{"compound": "Se4N4", "space_group": "C2/c", "system": "(221) surface", "method": "r²SCAN+rVV10", "surface energy [J/m2]": 0.22}
{"compound": "scandium borate", "space_group": "Pnma, #62", "method": "DFT-r2SCAN", "net magnetic moment [μB/atom]": 0.00}
{"compound": "Ca4SiTe2", "space_group": "I-42d, #122", "method": "G0W0@r²SCAN (with r²SCAN's spin-orbit coupling added)", "calculated least direct gap by G0W0 with spin-orbit coupling [eV]": 2.07, "calculated excess of the least direct gap over the band gap by G0W0 with spin-orbit coupling [eV]": 0.26}
{"compound": "InGa5O3N4", "space_group": "P63/mmc, #194", "method": "DFT-HSE06", "formation energy [eV/atom]": -0.99}